DFT results

Sn_Ga+F near the a-SiO$_2$/a-InGaZnO$_4$ interface (model 2), 3.9 Å from interface 1 on the amorphous InGaZnO$_4$ side by r²SCAN (remark: one site in one model; its depth differs with its charge; not checked against measurements) -> energy to release F to an interstitial site 7.0 Å into amorphous InGaZnO$_4$, Fermi level at the VBM of amorphous InGaZnO$_4$ -0.04 eV